Calculated properties

FeZr4Se8 in C2/m, #12 was studied in HSE06, where its calculated band gap equals 0.0 eV.

Ba4Fe2PtO10 in Cmce, #64 was studied in HSE06, where its calculated band gap equals 0.9 eV.

Within HSE06, Rb4NaF6 in R-3c, #167 is found to have a calculated band gap of 0.0 eV.

CaCoZnP in P4/nmm, #129 was studied in HSE06, where its calculated band gap equals 0.0 eV.